[PET-OMat-S (machine-learned potential)] Re2NiSn (Ama2): formation energy per atom = 0.3 eV atom⁻¹